DFT results

TASK run on Sc on Hf's site near the interface of monoclinic HfO2(001) on amorphous SiO2, 1.1 Å into the monoclinic HfO2 from interface 2, at a site bonded to 7 O (remark: one site in one model; shallow levels aren't counted) finished: lowest-formation-energy charge state at the VBM of monoclinic HfO2 = 1 e, charge state of lowest formation energy, Fermi level at the CBM of monoclinic HfO2 = -1 e